| Crystal | Space group | Functional | Result |
|---|---|---|---|
| Sr6Te5Se | C2/m | r2SCAN+SOC | SOC-induced split-off energy of the valence band 0.80 eV; valence-band spin splitting 0.00 meV; valence-band linear Rashba/Dresselhaus spin-splitting coefficient 0.00 eV Å; conduction band spin-splitting energy 0.00 meV; spin-splitting coefficient α_CB 0.00 eV Å |
| KNaPdF₆ | No. 149 | r2SCAN+SOC | SOC-induced split-off energy of the valence band 0.21 eV; valence-band spin splitting 2 meV; conduction band spin-splitting energy 6 meV |
| ZnInGaS4 | I-4 | r2SCAN+SOC | SOC-induced split-off energy of the valence band 0.073 eV; valence-band spin splitting 0.00 meV; conduction band spin-splitting energy 0.00 meV |
| Na₃AsSe₄ | No. 217 | r2SCAN+SOC | SOC-induced split-off energy of the valence band 0.23 eV; valence-band spin splitting 0.00 meV; conduction band spin-splitting energy 0.00 meV |
| Be₄TeO₇ | No. 216 | r2SCAN+SOC | SOC-induced split-off energy of the valence band 0.011 eV; valence-band spin splitting 0.00 meV; conduction band spin-splitting energy 0.00 meV |
| BaZrSe3 | Pm-3m | r2SCAN+SOC | SOC-induced split-off energy of the valence band 0.21 eV; valence-band spin splitting 0.00 meV; valence-band linear Rashba/Dresselhaus spin-splitting coefficient 0.00 eV Å; spin-orbit split-off energy of the conduction band 0.064 eV; conduction band spin-splitting energy 0.00 meV |
| K₃RhF₆ | No. 12 | r2SCAN+SOC | SOC-induced split-off energy of the valence band 0.24 eV; valence-band spin splitting 0.00 meV; valence-band linear Rashba/Dresselhaus spin-splitting coefficient 0.00 eV Å; conduction band spin-splitting energy 0.00 meV; spin-splitting coefficient α_CB 0.00 eV Å |
| RbCaCoH6 | F-43m | r2SCAN+SOC | SOC-induced split-off energy of the valence band 0.090 eV; valence-band spin splitting 0.00 meV; conduction band spin-splitting energy 0.00 meV |
| MgCdSeS | P3m1 | r2SCAN+SOC | SOC-induced split-off energy of the valence band 0.18 eV; valence-band spin splitting 0.00 meV; conduction band spin-splitting energy 0.00 meV |
| CdSiAsP | No. 24 | r2SCAN+SOC | SOC-induced split-off energy of the valence band 0.19 eV; valence-band spin splitting 9 meV; valence-band linear Rashba/Dresselhaus spin-splitting coefficient 0.27 eV Å; conduction band spin-splitting energy 0.00 meV; spin-splitting coefficient α_CB 0.09 eV Å |
| Na₃LaSc₂Se₆ | No. 12 | r2SCAN+SOC | SOC-induced split-off energy of the valence band 0.39 eV; valence-band spin splitting 0.00 meV; valence-band linear Rashba/Dresselhaus spin-splitting coefficient 0.00 eV Å; conduction band spin-splitting energy 0.00 meV; spin-splitting coefficient α_CB 0.00 eV Å |
| Na₃CeY₃Se₈ | No. 166 | r2SCAN+SOC | SOC-induced split-off energy of the valence band 0.33 eV; valence-band spin splitting 0.00 meV; valence-band linear Rashba/Dresselhaus spin-splitting coefficient 0.00 eV Å; conduction band spin-splitting energy 0.00 meV; spin-splitting coefficient α_CB 0.00 eV Å |
| Sr₄SeS₃ | No. 221 | r2SCAN+SOC | SOC-induced split-off energy of the valence band 0.19 eV; valence-band spin splitting 0.00 meV; valence-band linear Rashba/Dresselhaus spin-splitting coefficient 0.00 eV Å; spin-orbit split-off energy of the conduction band 0.001 eV; conduction band spin-splitting energy 0.00 meV |
| Li₂SrSe₂ | No. 164 | r2SCAN+SOC | SOC-induced split-off energy of the valence band 0.39 eV; valence-band spin splitting 0.00 meV; valence-band linear Rashba/Dresselhaus spin-splitting coefficient 0.00 eV Å; conduction band spin-splitting energy 0.00 meV; spin-splitting coefficient α_CB 0.00 eV Å |
| BaSrHfSnO₆ | No. 216 | r2SCAN+SOC | SOC-induced split-off energy of the valence band 0.018 eV; valence-band spin splitting 0.00 meV; conduction band spin-splitting energy 0.00 meV |
| K2Cd2OSe2 | C2/m | r2SCAN+SOC | SOC-induced split-off energy of the valence band 0.23 eV; valence-band spin splitting 0.00 meV; valence-band linear Rashba/Dresselhaus spin-splitting coefficient 0.00 eV Å; conduction band spin-splitting energy 0.00 meV; spin-splitting coefficient α_CB 0.00 eV Å |
| Ca2Sb2O7 | Fd-3m | r2SCAN+SOC | SOC-induced split-off energy of the valence band 0.021 eV; valence-band spin splitting 0.00 meV; valence-band linear Rashba/Dresselhaus spin-splitting coefficient 0.00 eV Å; conduction band spin-splitting energy 0.00 meV; spin-splitting coefficient α_CB 0.00 eV Å |
| Li₂MgSnS₄ | No. 82 | r2SCAN+SOC | SOC-induced split-off energy of the valence band 0.078 eV; valence-band spin splitting 0.00 meV; conduction band spin-splitting energy 0.00 meV |
| Zn₃NF₃ | No. 221 | r2SCAN+SOC | SOC-induced split-off energy of the valence band 0.052 eV; valence-band spin splitting 0.00 meV; valence-band linear Rashba/Dresselhaus spin-splitting coefficient 0.00 eV Å; conduction band spin-splitting energy 0.00 meV; spin-splitting coefficient α_CB 0.00 eV Å |
| B1 CaO | - | r2SCAN+SOC | SOC-induced split-off energy of the valence band 0.040 eV; valence-band spin splitting 0.00 meV; valence-band linear Rashba/Dresselhaus spin-splitting coefficient 0.00 eV Å; conduction band spin-splitting energy 0.00 meV; spin-splitting coefficient α_CB 0.00 eV Å |
| HgAl₂Te₃Se | No. 1 | r2SCAN+SOC | SOC-induced split-off energy of the valence band 0.70 eV; valence-band spin splitting 4 meV; valence-band linear Rashba/Dresselhaus spin-splitting coefficient 0.28 eV Å; conduction band spin-splitting energy 5 meV; spin-splitting coefficient α_CB 0.34 eV Å |
| Al2SbP | I-42d | r2SCAN+SOC | SOC-induced split-off energy of the valence band 0.38 eV; valence-band spin splitting 2 meV; valence-band linear Rashba/Dresselhaus spin-splitting coefficient 0.11 eV Å; conduction band spin-splitting energy 0.00 meV |
| CaMgSc₄S₈ | No. 160 | r2SCAN+SOC | SOC-induced split-off energy of the valence band 0.072 eV; valence-band spin splitting 0.00 meV; conduction band spin-splitting energy 0.00 meV |
| NaLiAg2I4 | I-4 | r2SCAN+SOC | SOC-induced split-off energy of the valence band 0.62 eV; valence-band spin splitting 0.00 meV; conduction band spin-splitting energy 0.00 meV |
| CuGa3As2Se2 | P-4m2 | r2SCAN+SOC | SOC-induced split-off energy of the valence band 0.13 eV; valence-band spin splitting 0.00 meV; valence-band linear Rashba/Dresselhaus spin-splitting coefficient 0.11 eV Å; conduction band spin-splitting energy 0.00 meV; spin-splitting coefficient α_CB 0.20 eV Å |
| CdBeSe2 | I-42d | r2SCAN+SOC | SOC-induced split-off energy of the valence band 0.39 eV; valence-band spin splitting 4 meV; valence-band linear Rashba/Dresselhaus spin-splitting coefficient 0.18 eV Å; conduction band spin-splitting energy 0.00 meV |
| HgCd₂Se₂S | No. 36 | r2SCAN+SOC | SOC-induced split-off energy of the valence band 0.20 eV; valence-band spin splitting 0.00 meV; valence-band linear Rashba/Dresselhaus spin-splitting coefficient 0.08 eV Å; conduction band spin-splitting energy 0.00 meV; spin-splitting coefficient α_CB 0.22 eV Å |
| Cs₃TeF | No. 221 | r2SCAN+SOC | SOC-induced split-off energy of the valence band 0.69 eV; valence-band spin splitting 0.00 meV; valence-band linear Rashba/Dresselhaus spin-splitting coefficient 0.00 eV Å; conduction band spin-splitting energy 0.00 meV; spin-splitting coefficient α_CB 0.00 eV Å |
| MgZnSe₂ | No. 26 | r2SCAN+SOC | SOC-induced split-off energy of the valence band 0.37 eV; valence-band spin splitting 0.00 meV; conduction band spin-splitting energy 0.00 meV |
| NaCu3TiTe4 | P-43m | r2SCAN+SOC | SOC-induced split-off energy of the valence band 0.21 eV; valence-band spin splitting 0.00 meV; conduction band spin-splitting energy 0.00 meV |
| LiSrSb | Pnma | r2SCAN+SOC | SOC-induced split-off energy of the valence band 0.62 eV; valence-band spin splitting 0.00 meV; valence-band linear Rashba/Dresselhaus spin-splitting coefficient 0.00 eV Å; conduction band spin-splitting energy 0.00 meV; spin-splitting coefficient α_CB 0.00 eV Å |
| vacancy-ordered double perovskite Cs₂SnCl₆ | - | r2SCAN+SOC | SOC-induced split-off energy of the valence band 0.068 eV; valence-band spin splitting 0.00 meV; valence-band linear Rashba/Dresselhaus spin-splitting coefficient 0.00 eV Å; conduction band spin-splitting energy 0.00 meV; spin-splitting coefficient α_CB 0.00 eV Å |